Relaxed structures from a DFT study of H on Sb's site in Al8SbAs7 (F-43m)

They can include metastable forms and reference structures, such as a clean host or a free molecule. Learned potentials proposed many of the starting structures, and made any amorphous part.

A periodic cell (Al32As28HSb3, charge -1, atomic moments summing to 0.3 μB), relaxed in r2SCAN with forces of up to 0.20 eV/Å left:
64
Lattice="0 11.485 0 -11.485 0 0 0 0 11.485" pbc="T T T"
As -2.917 2.908 0.007
Sb -5.769 5.756 0.01
As -2.81 8.63 0
As -5.748 11.467 0.004
As -8.636 8.612 0.068
Al -10.239 1.083 0.966
Al -1.104 10.092 1.165
Al -4.284 1.388 1.425
Al -1.418 4.277 1.434
Al -7.264 4.177 1.466
Al -10.027 7.121 1.467
Al -4.206 7.24 1.49
Al -7.161 10.018 1.474
As -11.449 2.686 2.688
As -2.729 11.427 2.723
As -11.447 8.616 2.837
As -8.692 11.473 2.766
As -5.732 2.831 2.856
As -8.591 5.684 2.89
As -2.845 5.725 2.88
As -5.703 8.594 2.9
Al -7.27 1.449 4.202
Al -1.41 1.395 4.24
Al -10.009 4.133 4.176
Al -1.474 7.267 4.23
Al -4.162 10.009 4.208
Al -4.308 4.287 4.293
Al -7.165 7.157 4.328
Al -10.028 10.039 4.291
As -8.618 2.827 5.739
As -2.85 2.84 5.698
As -5.724 5.729 5.743
Sb -11.444 5.757 5.705
As -11.475 11.47 5.734
Sb -5.727 11.469 5.747
As -8.603 8.62 5.758
As -2.826 8.638 5.774
Al -10.048 1.393 7.204
Al -7.183 4.3 7.153
Al -1.495 4.27 7.174
Al -4.31 7.198 7.168
Al -1.378 10.064 7.244
Al -4.194 1.483 7.263
Al -10.004 7.304 7.306
Al -7.295 10.029 7.307
As -11.467 2.924 8.557
As -5.751 2.855 8.593
As -2.872 5.747 8.585
As -8.598 5.757 8.607
As -5.726 8.644 8.626
As -2.751 0.043 8.732
As -11.446 8.736 8.795
As -8.756 11.438 8.772
Al -7.2 1.412 10.036
Al -10.036 4.314 10.039
Al -4.284 4.272 9.964
Al -1.433 7.174 10.042
Al -7.258 7.282 9.999
Al -1.367 1.637 10.108
Al -4.27 10.058 10.082
Al -10.258 10.269 10.637
H -0.16 1.337 11.184
As -8.676 2.798 11.454
As -11.481 5.727 11.483

A periodic cell (Al32As28HSb3, charge +1, atomic moments summing to 0.3 μB), relaxed in r2SCAN:
64
Lattice="0 11.485 0 -11.485 0 0 0 0 11.485" pbc="T T T"
As -2.811 2.803 0.044
As -8.618 8.65 0.012
H -1.071 11.361 0.123
Al -1.564 10.16 1.324
Al -9.915 1.517 1.431
Al -1.421 4.314 1.433
Al -10.076 7.205 1.417
Al -7.14 10.056 1.427
Al -4.334 1.448 1.457
Al -7.235 4.273 1.5
Al -4.235 7.238 1.499
As -0.03 8.745 2.739
As -11.48 2.819 2.816
As -8.618 11.471 2.835
As -2.878 0.033 2.867
As -5.747 2.896 2.882
As -2.854 5.741 2.869
As -8.632 5.775 2.854
As -5.738 8.612 2.871
Al -9.979 4.245 4.229
Al -1.475 7.286 4.198
Al -4.236 9.984 4.245
Al -1.424 1.423 4.313
Al -7.236 1.509 4.254
Al -4.293 4.317 4.324
Al -7.177 7.178 4.306
Al -10.077 10.067 4.28
As -11.478 0.002 5.741
Sb -5.718 0.005 5.749
As -2.842 2.867 5.746
As -5.735 5.749 5.734
Sb -0.007 5.745 5.74
As -8.632 8.629 5.709
As -2.854 8.615 5.742
As -8.617 2.88 5.751
Al -10.059 1.442 7.177
Al -7.155 4.315 7.168
Al -4.293 7.16 7.167
Al -9.979 7.255 7.241
Al -7.236 9.983 7.211
Al -1.421 10.051 7.17
Al -4.19 1.487 7.268
Al -1.463 4.195 7.289
As -8.576 0.051 8.596
As -5.704 2.88 8.604
As -8.616 5.732 8.604
As -2.842 5.739 8.617
As -5.747 8.601 8.588
As -0.005 2.748 8.734
As -11.48 8.668 8.665
As -2.812 11.44 8.679
Al -7.117 1.443 10.041
Al -4.188 4.215 9.997
Al -10.06 4.306 10.041
Al -7.237 7.231 9.974
Al -4.333 10.027 10.036
Al -9.917 10.056 9.969
Al -1.423 7.171 10.061
Al -1.387 1.239 10.243
As -8.576 2.888 11.432
As -5.723 0.002 11.481
As -11.477 5.743 11.482
Sb -5.718 5.735 11.477
As -2.878 8.617 11.45

A periodic cell (Al64As56HSb7), relaxed in r2SCAN with forces of up to 0.12 eV/Å left:
128
Lattice="-11.485 0 11.485 0 11.485 11.485 -11.485 11.485 0" pbc="T T T"
Sb -5.744 5.757 0.013
As -2.882 0.048 2.834
As -5.786 2.896 2.904
As -2.82 5.698 2.882
As -8.636 5.777 2.885
Al -4.297 4.308 4.315
Al -7.156 7.172 4.313
Al -10.044 10.064 4.254
Al -12.87 12.925 4.252
As -5.732 5.735 5.748
As -14.342 8.625 5.729
As -8.638 8.599 5.706
As -11.471 11.482 5.714
Sb -5.749 11.473 5.728
As -14.303 14.359 5.705
As -8.642 2.871 5.793
As -2.823 8.604 5.787
Sb -17.22 11.492 5.751
Al -7.16 4.302 7.183
Al -9.995 7.214 7.226
Al -4.3 7.17 7.177
Al -7.265 9.983 7.207
Al -12.893 10.057 7.159
Al -10.049 12.917 7.154
Al -15.676 12.982 7.213
Al -12.948 15.753 7.22
As -14.345 5.731 8.624
As -8.645 5.688 8.613
As -17.184 8.617 8.618
As -11.482 8.6 8.607
As -5.791 8.579 8.587
As -2.933 11.438 8.606
As -14.321 11.48 8.608
As -8.621 11.486 8.602
As -17.154 14.379 8.591
As -11.46 14.366 8.605
As -5.778 14.362 8.608
As -14.305 17.266 8.612
As -20.078 11.505 8.694
Al -7.27 7.201 9.986
Al -9.988 9.983 9.984
Al -4.392 10.027 10.025
Al -18.575 12.949 10.027
Al -12.95 12.987 9.985
Al -15.679 15.759 9.989
Al -12.873 18.722 10.047
Al -10.053 4.239 10.083
Al -12.895 7.157 10.06
Al -15.754 10.056 10.06
Al -7.199 12.92 10.052
Al -10.05 15.816 10.056
As -2.89 8.647 11.438
H -1.323 11.511 11.405
As -11.475 5.708 11.49
As -14.321 8.603 11.487
As -8.622 8.598 11.489
As -20.06 8.661 11.523
As -17.185 11.481 11.489
Sb -11.468 11.484 11.485
As -5.776 11.483 11.487
As -20.081 14.276 11.47
As -14.323 14.362 11.49
As -8.62 14.368 11.485
As -2.919 14.355 11.531
Sb -17.224 17.218 11.477
As -11.473 17.256 11.487
Al -21.47 12.504 12.561
Al -13.028 21.716 12.732
Al -12.873 4.247 12.929
Al -10.049 7.154 12.919
Al -7.199 10.05 12.921
Al -15.757 12.912 12.916
Al -4.388 12.945 12.942
Al -12.894 15.811 12.914
Al -10.045 18.713 12.906
Al -15.676 7.206 12.987
Al -18.567 10.016 12.959
Al -12.948 9.984 12.989
Al -9.989 12.987 12.988
Al -18.721 15.691 12.974
Al -7.262 15.763 12.988
Al -15.735 18.74 12.982
As -22.887 14.138 14.145
As -11.524 20.254 14.198
As -20.061 11.451 14.308
As -20.096 17.202 14.347
As -14.345 17.239 14.344
As -17.149 8.579 14.391
As -11.461 8.6 14.371
As -5.768 8.61 14.36
As -14.323 11.485 14.368
As -8.622 11.482 14.371
As -17.188 14.352 14.352
As -11.482 14.363 14.37
Al -21.493 15.635 15.637
Al -18.718 12.976 15.696
Al -12.965 18.789 15.664
Al -15.731 21.471 15.711
Al -12.949 7.215 15.757
Al -15.679 9.986 15.766
Al -10.05 10.054 15.818
Al -12.897 12.913 15.815
Al -7.266 12.984 15.767
Al -9.993 15.744 15.755
Al -15.778 15.806 15.8
Al -18.678 18.646 15.81
As -20.097 14.345 17.204
As -14.349 14.347 17.237
Sb -22.895 17.229 17.233
As -17.222 17.23 17.227
Sb -11.527 17.222 17.232
As -11.476 11.48 17.262
As -20.095 20.111 17.254
Al -18.681 15.813 18.644
Al -12.878 10.043 18.725
Al -10.052 12.888 18.728
Al -15.762 12.989 18.716
Al -15.774 18.654 18.65
Al -12.968 15.657 18.797
Al -21.49 18.825 18.826
Al -18.719 21.479 18.766
As -20.097 17.252 20.112
As -11.532 14.182 20.269
As -22.884 20.318 20.323
Al -15.755 15.733 21.467
Al -18.716 18.76 21.478
Al -13.134 12.781 21.661
Al -21.463 21.9 21.954

A periodic cell (Al64As56HSb7, charge +2), relaxed in r2SCAN:
128
Lattice="-11.485 0 11.485 0 11.485 11.485 -11.485 11.485 0" pbc="T T T"
Sb -5.724 5.73 0.012
As -8.615 8.599 0.037
As -2.832 2.868 0.051
As -0.05 2.868 2.832
As -2.87 0.035 2.871
As -5.735 2.881 2.879
As -8.611 5.753 2.875
As -11.451 8.599 2.873
Al -4.314 4.332 4.314
Al -7.177 7.192 4.31
Al -10.062 10.088 4.313
Al -12.91 12.933 4.336
Sb -5.744 0.018 5.744
As -2.879 2.882 5.735
Sb -0.012 5.731 5.723
As -5.743 5.763 5.743
As -8.613 8.646 5.718
As -11.499 11.489 5.749
As -8.628 14.345 5.736
As -8.607 2.881 5.751
Sb -11.475 5.727 5.766
As -14.353 8.611 5.752
Al -7.172 4.331 7.172
Al -4.31 7.192 7.177
Al -9.993 7.273 7.225
Al -7.235 10.012 7.234
Al -12.923 10.057 7.188
Al -10.057 12.916 7.178
Al -15.728 12.987 7.242
Al -12.98 15.733 7.24
As -8.616 0.036 8.616
As -5.75 2.882 8.607
As -14.347 5.75 8.625
As -8.592 5.79 8.593
As -2.875 5.753 8.611
As -17.219 8.611 8.619
As -11.491 8.626 8.616
As -5.719 8.646 8.613
As -0.037 8.599 8.615
As -14.357 11.491 8.615
As -8.615 11.497 8.615
As -5.736 14.344 8.628
As -11.484 14.355 8.608
As -8.608 17.197 8.608
As -11.436 2.867 8.656
Al -10.027 4.379 10.028
Al -7.225 7.273 9.993
Al -9.993 10.003 9.993
Al -15.784 10.057 10.05
Al -12.976 12.983 9.995
Al -15.732 15.734 9.992
Al -10.047 15.77 10.047
Al -12.913 7.191 10.058
Al -4.313 10.089 10.062
Al -18.636 12.934 10.061
Al -7.179 12.916 10.057
Al -12.905 18.604 10.068
As -8.656 2.866 11.437
H -11.484 0.916 11.487
Sb -5.765 5.728 11.476
As -11.485 5.756 11.485
As -14.355 8.626 11.481
As -8.616 8.626 11.491
As -2.873 8.599 11.451
As -17.223 11.49 11.472
Sb -11.486 11.492 11.485
As -5.749 11.49 11.499
As -14.363 14.355 11.487
As -8.609 14.355 11.484
As -11.486 17.188 11.486
Al -21.674 13.005 12.784
Al -12.943 4.38 12.944
Al -10.058 7.19 12.913
Al -18.658 10.089 12.91
Al -7.188 10.057 12.922
Al -15.794 12.915 12.914
Al -4.335 12.932 12.91
Al -12.925 15.77 12.925
Al -10.068 18.605 12.905
Al -15.746 7.274 12.978
Al -12.978 10.004 12.978
Al -9.995 12.982 12.976
Al -18.75 15.716 12.987
Al -7.24 15.733 12.98
Al -15.757 18.686 13.001
Al -13.2 21.248 13.2
As -20.239 11.501 14.218
As -8.625 5.75 14.347
As -17.237 14.344 14.344
As -14.379 5.79 14.379
As -17.254 8.646 14.359
As -11.48 8.626 14.354
As -5.752 8.611 14.352
As -14.357 11.497 14.356
As -8.615 11.491 14.356
As -11.487 14.355 14.362
As -14.366 17.196 14.365
Al -12.978 7.274 15.746
Al -15.738 10.012 15.737
Al -18.78 12.976 15.678
Al -7.242 12.987 15.729
Al -21.47 15.717 15.708
Al -9.991 15.733 15.731
Al -15.749 21.451 15.749
Al -10.05 10.057 15.783
Al -12.914 12.915 15.793
Al -15.814 15.772 15.813
Al -18.662 18.649 15.794
Al -13.002 18.685 15.757
As -8.619 8.611 17.219
Sb -17.23 11.517 17.227
As -11.472 11.49 17.223
As -14.345 14.343 17.236
As -17.229 17.227 17.228
As -14.359 8.646 17.253
Al -10.061 12.933 18.636
Al -18.644 15.773 18.644
Al -12.91 10.089 18.658
Al -15.794 18.648 18.662
Al -21.455 18.688 18.701
Al -18.708 21.451 18.708
Al -15.679 12.975 18.778
Al -12.988 15.715 18.75
As -14.219 11.501 20.238
Al -21.255 21.247 21.255
Al -15.708 15.717 21.47
Al -18.701 18.688 21.455
Al -12.787 13.007 21.671

A periodic cell (Al64As56HSb7), relaxed in r2SCAN:
128
Lattice="-11.485 0 11.485 0 11.485 11.485 -11.485 11.485 0" pbc="T T T"
Sb -5.743 5.757 0.014
As -2.887 0.046 2.842
As -5.782 2.892 2.902
As -2.818 5.695 2.879
As -8.637 5.774 2.885
Al -12.872 12.929 4.248
Al -4.296 4.306 4.315
Al -7.157 7.17 4.314
Al -10.045 10.061 4.256
As -5.731 5.736 5.749
As -14.341 8.625 5.726
As -8.639 8.598 5.711
As -11.473 11.483 5.709
Sb -5.748 11.471 5.724
As -14.305 14.358 5.707
As -8.639 2.866 5.793
As -2.817 8.605 5.791
Sb -17.218 11.489 5.75
Al -7.159 4.301 7.183
Al -9.995 7.21 7.227
Al -4.298 7.171 7.179
Al -7.264 9.98 7.212
Al -12.893 10.056 7.157
Al -10.052 12.913 7.156
Al -15.684 12.981 7.212
Al -12.948 15.754 7.217
As -14.347 5.733 8.621
As -8.64 5.691 8.618
As -17.186 8.615 8.617
As -11.483 8.6 8.605
As -5.786 8.582 8.592
As -2.918 11.448 8.618
As -14.325 11.479 8.605
As -8.622 11.485 8.604
As -17.159 14.378 8.594
As -11.461 14.368 8.604
As -5.774 14.365 8.607
As -14.306 17.265 8.612
As -20.073 11.503 8.68
Al -7.264 7.202 9.99
Al -9.992 9.981 9.987
Al -4.383 10.029 10.026
Al -18.58 12.943 10.026
Al -12.953 12.986 9.983
Al -15.683 15.759 9.988
Al -12.871 18.72 10.043
Al -10.055 4.237 10.076
Al -12.894 7.154 10.06
Al -15.758 10.055 10.059
Al -7.197 12.92 10.051
Al -10.051 15.817 10.057
As -2.893 8.637 11.437
As -11.476 5.704 11.489
As -14.324 8.602 11.484
As -8.621 8.6 11.49
As -20.068 8.667 11.519
As -17.186 11.481 11.491
Sb -11.475 11.484 11.489
As -5.771 11.486 11.484
H -1.356 11.504 11.452
As -20.072 14.291 11.465
As -2.913 14.345 11.521
As -14.324 14.365 11.49
As -8.622 14.368 11.486
Sb -17.223 17.216 11.481
As -11.472 17.26 11.489
Al -21.462 12.513 12.54
Al -13.052 21.716 12.73
Al -12.873 4.238 12.926
Al -10.053 7.152 12.917
Al -7.194 10.052 12.919
Al -15.758 12.913 12.917
Al -4.38 12.942 12.94
Al -12.894 15.813 12.914
Al -10.042 18.714 12.908
Al -15.676 7.206 12.989
Al -18.572 10.012 12.957
Al -12.953 9.98 12.991
Al -9.991 12.985 12.99
Al -18.719 15.695 12.979
Al -7.261 15.758 12.989
Al -15.739 18.738 12.981
As -22.878 14.133 14.14
As -11.523 20.269 14.184
As -20.068 11.45 14.304
As -20.095 17.207 14.348
As -14.342 17.245 14.345
As -17.153 8.579 14.392
As -11.462 8.6 14.372
As -5.766 8.611 14.36
As -14.324 11.487 14.369
As -8.62 11.48 14.372
As -17.187 14.354 14.356
As -11.483 14.366 14.37
Al -21.492 15.637 15.635
Al -18.723 12.977 15.694
Al -12.96 18.798 15.657
Al -15.734 21.474 15.715
Al -12.95 7.213 15.757
Al -15.676 9.98 15.765
Al -10.052 10.054 15.82
Al -12.895 12.912 15.815
Al -7.26 12.98 15.768
Al -9.992 15.742 15.759
Al -15.774 15.807 15.799
Al -18.675 18.648 15.811
As -20.1 14.346 17.204
As -14.348 14.349 17.237
Sb -22.892 17.229 17.23
As -17.221 17.227 17.229
Sb -11.53 17.229 17.224
As -11.476 11.483 17.264
As -20.095 20.11 17.253
Al -18.684 15.813 18.646
Al -15.774 18.656 18.648
Al -12.873 10.045 18.729
Al -10.053 12.892 18.732
Al -15.756 12.988 18.72
Al -12.967 15.665 18.79
Al -21.494 18.824 18.822
Al -18.714 21.48 18.759
As -20.099 17.255 20.112
As -11.543 14.186 20.266
As -22.883 20.318 20.324
Al -15.751 15.733 21.469
Al -18.717 18.76 21.482
Al -13.099 12.759 21.688
Al -21.464 21.915 21.943

A periodic cell (Al64As56HSb7, charge -2), relaxed in r2SCAN:
128
Lattice="-11.485 0 11.485 0 11.485 11.485 -11.485 11.485 0" pbc="T T T"
As -11.484 8.605 2.89
As -5.751 8.602 2.86
As -8.583 11.469 2.925
Al -12.908 12.859 4.238
Al -4.298 4.282 4.285
Al -7.171 7.156 4.298
Al -10.065 10.035 4.313
As -5.734 5.72 5.722
As -8.608 8.604 5.735
As -2.882 8.596 5.723
As -11.487 11.483 5.75
As -14.33 14.319 5.694
As -14.379 8.621 5.762
As -8.616 14.38 5.777
Al -7.172 4.297 7.158
Al -9.992 7.227 7.227
Al -4.314 7.156 7.158
Al -7.234 9.983 7.233
Al -12.929 10.057 7.18
Al -10.062 12.921 7.184
Al -15.741 12.975 7.209
Al -12.985 15.72 7.213
As -11.484 2.889 8.612
As -5.75 2.859 8.605
As -8.607 5.736 8.606
As -2.884 5.72 8.597
As -14.379 5.761 8.624
As -11.49 8.612 8.613
As -5.739 8.601 8.605
As -14.37 11.487 8.622
As -8.611 11.488 8.616
As -2.901 11.48 8.608
As -11.488 14.364 8.625
As -5.76 14.376 8.629
As -17.296 8.651 8.655
As -8.649 17.293 8.665
As -0.067 8.774 8.777
Al -10.063 4.312 10.037
Al -7.233 7.23 9.987
Al -9.994 9.991 9.994
Al -4.305 10.04 10.044
Al -18.715 12.901 10.011
Al -12.996 12.989 10.002
Al -15.749 15.725 9.983
Al -12.958 18.679 10.03
Al -12.928 7.18 10.059
Al -15.834 10.071 10.07
Al -7.173 12.919 10.066
Al -10.076 15.829 10.078
As -8.578 2.926 11.472
As -11.485 5.75 11.485
As -14.371 8.622 11.488
As -8.612 8.613 11.492
As -2.897 8.604 11.483
As -17.264 11.501 11.499
Sb -11.493 11.488 11.492
As -5.737 11.481 11.486
As -14.373 14.365 11.507
As -8.623 14.362 11.487
Sb -17.218 17.236 11.495
As -11.505 17.26 11.503
As -8.836 20.307 11.48
H -21.836 11.833 11.832
Al -12.624 21.45 12.616
Al -12.905 4.239 12.862
Al -10.061 7.183 12.927
Al -18.712 10.015 12.902
Al -7.174 10.062 12.924
Al -21.345 12.925 12.924
Al -15.824 12.921 12.926
Al -4.207 12.878 12.881
Al -12.926 15.822 12.925
Al -10.022 18.706 12.927
Al -15.738 7.208 12.977
Al -12.995 9.997 12.993
Al -10 12.99 12.994
Al -7.206 15.723 12.978
Al -18.721 15.769 12.999
Al -15.74 18.745 12.992
As -14.191 22.877 14.19
As -14.33 5.691 14.323
As -22.932 14.282 14.285
As -5.689 14.311 14.315
As -8.605 17.212 14.345
As -8.617 5.776 14.387
As -11.487 8.623 14.37
As -5.759 8.625 14.381
As -14.371 11.503 14.369
As -8.622 11.484 14.366
As -17.233 14.379 14.381
As -11.51 14.364 14.367
As -14.374 17.238 14.379
Al -12.985 7.21 15.724
Al -15.749 9.979 15.727
Al -7.206 12.975 15.729
Al -21.487 15.724 15.728
Al -9.985 15.732 15.733
Al -12.983 18.743 15.746
Al -15.667 21.507 15.672
Al -10.074 10.076 15.835
Al -12.925 12.921 15.826
Al -18.721 12.994 15.768
Al -15.809 15.819 15.825
Al -18.692 18.712 15.856
Sb -17.22 11.491 17.237
As -8.607 14.343 17.215
As -14.372 14.375 17.243
Sb -11.499 17.22 17.224
Sb -17.24 22.925 17.237
As -8.65 8.662 17.301
As -11.502 11.502 17.266
Sb -22.949 17.263 17.266
As -17.253 17.256 17.259
Al -12.958 10.032 18.684
Al -10.021 12.927 18.713
Al -15.741 12.987 18.748
Al -12.982 15.743 18.749
Al -18.691 15.85 18.713
Al -15.845 18.701 18.704
Al -21.556 18.85 18.856
Al -18.847 21.584 18.859
As -8.84 11.474 20.31
Al -12.629 12.616 21.46
Al -15.667 15.669 21.508
Al -18.847 18.855 21.586
Al -22.485 22.121 22.128
As -14.19 14.19 22.88
Sb -17.238 17.233 22.931

A periodic cell (Al64As56HSb7, charge -1, atomic moments summing to 0.3 μB), relaxed in r2SCAN:
128
Lattice="-11.485 0 11.485 0 11.485 11.485 -11.485 11.485 0" pbc="T T T"
As -5.756 2.875 2.882
As -2.836 5.706 2.871
As -8.624 5.758 2.883
As -5.695 8.591 2.896
Al -12.903 12.903 4.233
Al -4.3 4.303 4.309
Al -7.161 7.17 4.315
Al -10.053 10.033 4.267
As -5.726 5.741 5.746
As -8.623 8.601 5.727
As -11.485 11.478 5.707
As -8.64 14.342 5.718
As -14.316 14.351 5.707
As -8.624 2.87 5.773
As -2.834 8.614 5.781
Al -7.158 4.308 7.176
Al -9.994 7.218 7.23
Al -4.3 7.177 7.183
Al -7.249 9.982 7.225
Al -12.907 10.056 7.157
Al -10.068 12.903 7.157
Al -15.704 12.98 7.21
Al -12.963 15.749 7.221
As -8.623 5.714 8.612
As -17.223 8.621 8.62
As -11.493 8.605 8.606
As -5.757 8.603 8.609
As -14.344 11.477 8.608
As -8.622 11.487 8.607
As -2.901 11.488 8.62
As -17.179 14.372 8.598
As -11.474 14.361 8.609
As -5.789 14.369 8.602
As -14.315 17.263 8.617
As -8.639 17.254 8.629
As -20.125 11.494 8.694
Al -7.246 7.217 9.99
Al -9.995 9.983 9.986
Al -4.324 10.041 10.046
Al -18.628 12.945 10.024
Al -12.971 12.982 9.987
Al -15.701 15.759 9.988
Al -10.049 4.258 10.055
Al -12.909 7.159 10.057
Al -15.79 10.059 10.059
Al -7.188 12.914 10.056
Al -10.068 15.813 10.066
Al -12.902 18.734 10.067
H -1.258 11.544 11.419
As -11.486 5.71 11.48
As -14.348 8.607 11.48
As -8.62 8.606 11.489
As -20.128 8.687 11.513
As -2.857 8.665 11.496
As -17.224 11.483 11.487
Sb -11.483 11.482 11.487
As -5.751 11.486 11.485
As -20.123 14.281 11.472
As -2.893 14.34 11.481
As -14.344 14.361 11.492
As -8.622 14.363 11.484
Sb -17.229 17.219 11.497
As -11.484 17.262 11.494
Al -21.58 12.481 12.501
Al -12.829 21.718 12.723
Al -12.903 4.241 12.909
Al -10.066 7.157 12.906
Al -7.183 10.056 12.914
Al -15.789 12.91 12.91
Al -4.321 12.924 12.93
Al -12.906 15.811 12.914
Al -10.052 18.704 12.936
Al -15.706 7.209 12.983
Al -18.623 10.019 12.951
Al -12.974 9.983 12.986
Al -9.995 12.983 12.987
Al -18.751 15.689 12.961
Al -7.248 15.745 12.987
Al -15.729 18.749 12.979
As -22.915 14.136 14.136
As -8.631 5.722 14.341
As -20.128 11.454 14.286
As -2.85 11.47 14.295
As -17.221 14.349 14.348
As -11.525 20.168 14.286
As -11.475 8.607 14.364
As -5.775 8.607 14.364
As -14.347 11.489 14.363
As -8.619 11.481 14.365
As -11.492 14.362 14.365
As -14.36 17.23 14.351
Al -21.516 15.634 15.627
Al -18.764 12.965 15.678
Al -12.972 18.75 15.704
Al -15.726 21.478 15.703
Al -12.965 7.22 15.751
Al -15.703 9.986 15.762
Al -10.065 10.064 15.814
Al -12.909 12.912 15.811
Al -7.245 12.979 15.755
Al -9.992 15.738 15.751
Al -15.8 15.798 15.794
Al -18.695 18.649 15.808
Sb -17.251 11.49 17.206
As -14.361 14.354 17.227
Sb -22.913 17.228 17.227
As -17.241 17.227 17.227
Sb -11.519 17.212 17.241
As -14.361 20.103 17.224
Sb -17.227 22.957 17.234
As -8.631 8.63 17.251
As -11.484 11.491 17.26
Al -18.704 15.812 18.643
Al -12.901 10.063 18.728
Al -10.049 12.913 18.716
Al -15.757 12.989 18.722
Al -15.801 18.661 18.655
Al -12.978 15.68 18.775
Al -21.518 18.829 18.822
Al -18.749 21.497 18.765
As -14.362 17.228 20.1
As -11.524 14.255 20.2
As -22.919 20.319 20.319
Al -15.752 15.728 21.467
Al -18.761 18.775 21.492
Al -12.962 12.769 21.675
Al -21.586 21.952 21.976
Sb -17.248 17.245 22.965

A periodic cell (Al64As56HSb7, charge +1, atomic moments summing to 0.3 μB), relaxed in r2SCAN:
128
Lattice="-11.485 0 11.485 0 11.485 11.485 -11.485 11.485 0" pbc="T T T"
As -2.844 2.877 0.044
Sb -5.732 5.731 0.009
As -0.047 2.875 2.842
As -5.719 2.857 2.88
As -8.6 5.719 2.883
As -2.891 5.784 2.892
As -5.774 8.644 2.874
Al -4.311 4.321 4.312
Al -7.176 7.178 4.307
Al -10.065 10.068 4.282
Al -12.923 12.905 4.299
As -2.879 2.857 5.72
Sb -11.478 5.738 5.747
Sb -0.008 5.729 5.732
As -5.741 5.752 5.742
As -14.35 8.61 5.743
As -8.608 8.644 5.709
As -11.492 11.483 5.731
As -8.626 14.339 5.734
As -8.603 2.859 5.762
As -2.871 8.645 5.776
Al -7.172 4.322 7.172
Al -4.306 7.178 7.177
Al -9.988 7.27 7.215
Al -7.228 10.003 7.23
Al -12.916 10.054 7.173
Al -10.061 12.906 7.172
Al -15.738 12.971 7.23
Al -12.983 15.712 7.226
As -11.435 2.881 8.637
As -5.761 2.859 8.604
As -2.882 5.72 8.602
As -14.35 5.755 8.617
As -8.589 5.79 8.59
As -17.228 8.611 8.621
As -11.487 8.621 8.61
As -5.707 8.645 8.61
As -14.359 11.48 8.608
As -8.611 11.491 8.611
As -11.485 14.345 8.609
As -5.735 14.34 8.626
As -8.611 17.189 8.611
As -11.513 20.069 8.626
Al -10.025 4.377 10.024
Al -7.213 7.269 9.989
Al -9.989 9.996 9.989
Al -18.663 12.91 10.05
Al -12.98 12.97 9.991
Al -15.744 15.715 9.988
Al -12.927 18.605 10.048
Al -12.913 7.19 10.055
Al -15.792 10.054 10.052
Al -4.279 10.069 10.067
Al -7.172 12.906 10.061
Al -10.054 15.769 10.055
As -8.64 2.879 11.433
H -11.473 1.147 11.466
Sb -5.748 5.737 11.479
As -11.484 5.757 11.484
As -14.359 8.62 11.483
As -8.609 8.621 11.487
As -17.235 11.482 11.477
Sb -11.486 11.482 11.485
As -5.73 11.483 11.492
As -14.361 14.348 11.486
As -8.609 14.345 11.485
As -11.485 17.2 11.485
As -14.338 20.074 11.459
As -8.625 20.069 11.515
Al -21.69 13.035 12.76
Al -12.941 4.371 12.94
Al -10.055 7.189 12.913
Al -18.686 10.072 12.905
Al -7.173 10.054 12.916
Al -15.796 12.908 12.909
Al -4.298 12.905 12.922
Al -12.917 15.772 12.917
Al -10.047 18.603 12.928
Al -12.883 21.42 12.886
Al -15.752 7.267 12.982
Al -12.981 9.996 12.981
Al -9.991 12.97 12.979
Al -18.74 15.725 12.981
Al -7.225 15.711 12.983
Al -15.729 18.704 12.993
As -20.251 11.515 14.203
As -8.618 5.754 14.349
As -5.743 8.609 14.35
As -17.235 14.343 14.341
As -11.457 20.074 14.34
As -14.275 22.945 14.275
As -11.482 8.62 14.359
As -14.359 11.491 14.359
As -8.608 11.48 14.358
As -11.486 14.347 14.36
As -14.36 17.194 14.359
Al -15.74 10.002 15.741
Al -18.784 12.97 15.668
Al -7.23 12.97 15.738
Al -21.468 15.721 15.711
Al -9.988 15.714 15.744
Al -12.993 18.705 15.729
Al -15.703 21.462 15.702
Al -12.981 7.267 15.753
Al -10.051 10.054 15.792
Al -12.909 12.908 15.796
Al -15.807 15.772 15.806
Al -18.657 18.656 15.798
As -8.621 8.611 17.227
Sb -17.228 11.519 17.227
As -11.477 11.482 17.235
As -14.343 14.343 17.234
As -17.227 17.221 17.226
Sb -17.224 22.947 17.225
Al -18.647 15.77 18.646
Al -12.904 10.074 18.687
Al -10.05 12.91 18.664
Al -12.982 15.727 18.737
Al -21.46 18.695 18.72
Al -15.799 18.657 18.656
Al -18.747 21.462 18.746
Al -15.669 12.971 18.783
As -20.175 22.955 20.175
As -14.204 11.518 20.25
Al -15.713 15.724 21.468
Al -18.72 18.696 21.459
Al -21.524 21.385 21.526
Al -12.761 13.039 21.688
